- KTcO₃ [#11], (001) facet, 13.0 Å thick: GGA-PBEsol ionization energy 3.55 eV
- Sc₃Pt₂Al [#71], (100) facet, 5.3 Å thick: HSE06 work function 3.53 eV
- WMo2AlN4 [P3m1], neutral N vacancy (next to 1 Mo and 3 W), 32-atom cell: r2SCAN+SOC density of states within about 0.4 eV of the Fermi level 0.452 states/eV per atom
- C15 TiCr₂, point defect Mn_{Cr}, sublattice concentration 1/16: HISS density of states within about 0.4 eV of the Fermi level 0.350 states/eV per atom